{"formula": "antiperovskite Gd₃AlC", "xc": "CHGNet 0.3.0 (machine-learned potential)", "V/N [A^3/atom]": 24.2}
{"formula": "ordered Si₀.₅Ge₀.₅", "sg": "P3m1, No. 156", "case": "biaxial ε∥ = -1.5%, (112̄0) plane", "xc": "PBEsol", "strain energy [meV per atom]": 5.851, "half-trace of the in-plane stress tensor (compression negative) [GPa]": -2.881}
{"formula": "CsO₃Cl", "sg": "Pmn2₁, No. 31", "case": "+4.5% biaxial (100) strain at constant perpendicular cell length", "xc": "HSE06@PBE", "calculated energy gap [eV]": 7.01}
{"formula": "Ti₄CN₃", "sg": "C2/m, No. 12", "case": "biaxial ε∥ = +2.4%, (001) plane", "xc": "LDA", "calculated energy gap [eV]": 0.00}
{"formula": "MnNi₂", "sg": "P3̄m1, No. 164", "xc": "LDA", "ΘD (elastic) [K]": 553.2}
{"formula": "Y₆ScAlN₈", "sg": "C2/m, No. 12", "xc": "PET-OMat-S (machine-learned potential)", "remark": "without LO-TO splitting", "highest optical phonon frequency at Γ [cm⁻¹]": 589}
{"formula": "PdNi3In2", "sg": "P-6m2", "case": "-0.5% biaxial strain in the (0001) plane", "xc": "PET-OMat-S (machine-learned potential)", "strain energy [meV per atom]": 0.659, "half-trace of the in-plane stress tensor (compression negative) [GPa]": -1.276}
{"formula": "Sc₃YB₂N₆", "sg": "Cm, No. 8", "case": "biaxial ε∥ = -2%, (100) plane", "xc": "LDA", "remark": "doubtful", "harmonic average of the effective mass of holes over crystal directions [m0]": 1.462}
{"formula": "CrCS", "sg": "Pmn21", "case": "-1% uniaxial strain along [001]", "xc": "PBEsol", "calculated energy gap [eV]": 0.00}
{"formula": "Al₇Te₁₀", "sg": "R32, No. 155", "case": "biaxial ε∥ = -1%, (101̄0) plane", "xc": "PBEsol", "V/N [A^3/atom]": 31.1}
{"formula": "La2GaAlO6", "sg": "C2/m", "xc": "LDA", "CBM effective mass [m0]": 0.68}
{"formula": "Rh₃Si₂", "sg": "P3̄m1, No. 164", "xc": "PBEsol", "a-axis lattice constant [Å]": 3.967, "c-axis lattice parameter [Å]": 5.071, "calculated density [g/cm³]": 8.768, "average nearest-neighbor distance [Å]": 2.404, "smallest first-neighbour distance of rhodium [Å]": 2.379, "maximum distance from Rh to its first-shell neighbors [Å]": 2.886}